DFT results

| formula | space group | theory | remark | onset of direct absorption at 1 per μm [eV] | calculated onset above band gap [eV] | onset of direct absorption at 10 per μm [eV] | direct absorption at 589 nm [per μm] | efficiency of an ideal solar cell 0.5 μm thick by direct absorption [%] |
|---|---|---|---|---|---|---|---|---|
| orthorhombic MgCoSnO4 | Imma | r2SCAN+U shifted to the HSE06 gap | - | 4.16 | 1.29 | 5.06 | 0.00 | 0.5 |
| tetragonal aluminium tantalate | I41md | r2SCAN shifted to the HSE06 gap | - | 5.12 | 0.81 | 5.63 | 0.00 | 0.0 |
| tetragonal Na2Pa2O5Cl2 | I4/mmm | r2SCAN shifted to the HSE06 gap + SOC | - | 4.78 | 0.74 | 5.55 | 0.00 | 0.0 |
| hexagonal elpasolite Cs2NaAlF6 | R-3m | r2SCAN shifted to the HSE06 gap | - | 9.47 | 0.26 | 10.17 | 0.00 | 0.0 |
| trigonal silver hexafluorotantalate | P-31c | r2SCAN shifted to the HSE06 gap | - | 5.48 | 0.05 | 5.60 | 0.00 | 0.0 |
| hexagonal K3Si(NO3)F6 | P63/mmc | r2SCAN shifted to the HSE06 gap | - | 7.03 | 1.45 | 7.06 | 0.00 | 0.0 |
| monazite praseodymium orthophosphate | - | r2SCAN shifted to the HSE06 gap | 4f levels left out | 7.63 | 0.20 | 7.89 | 0.00 | 0.0 |
| orthorhombic BaSr2MoN4 | Pmn21 | r2SCAN shifted to the HSE06 gap | - | 3.41 | 0.24 | 3.67 | 0.00 | 1.9 |